Calculated properties

hybrid DFT (HSE06) run on As4HfW (#8) finished: computed energy gap = 0.00 eV